Simulation summary

Nb$_6$CN$_2$ (P$\bar{3}$1m, No. 162), (10$\bar{1}$0) facet, d$_{slab}$ = 13.8 Å
functional: HSE06
D(E) averaged from about 0.2 eV below to about 0.2 eV above E$_F$: 0.462 states/eV per atom

ScPd$_4$Au$_5$ (P$\bar{1}$, No. 2), (001) facet, d$_{slab}$ = 12.1 Å
functional: WC
D(E) averaged from about 0.2 eV below to about 0.2 eV above E$_F$: 0.348 states/eV per atom

LaNb2Al4 (I4/mmm), (100) surface, 14.0 Å film
functional: LDA
D(E) averaged from about 0.2 eV below to about 0.2 eV above E$_F$: 0.745 states/eV per atom

ScZrN2 (R-3m), (11-20) surface, 8.0 Å film
functional: WC
remark: doubtful
D(E) averaged from about 0.2 eV below to about 0.2 eV above E$_F$: 0.278 states/eV per atom

Au$_3$Ge$_2$ (P$\bar{1}$, No. 2)
functional: LDA
D(E) averaged from about 0.2 eV below to about 0.2 eV above E$_F$: 0.333 states/eV per atom

MgSc$_5$Ni$_4$ (P4/mmm, No. 123), (101) facet, d$_{slab}$ = 12.4 Å
functional: HSE06
D(E) averaged from about 0.2 eV below to about 0.2 eV above E$_F$: 0.575 states/eV per atom

Pt$_5$NiGeSi$_2$ (Amm2, No. 38), (010) facet, d$_{slab}$ = 5.8 Å
functional: BEEF-vdW
D(E) averaged from about 0.2 eV below to about 0.2 eV above E$_F$: 0.542 states/eV per atom

HfIrCuAl (F$\bar{4}$3m, No. 216)
functional: r2SCAN
D(E) averaged from about 0.2 eV below to about 0.2 eV above E$_F$: 0.567 states/eV per atom
Fermi-surface average of v$_F$: 4.399 10⁵ m/s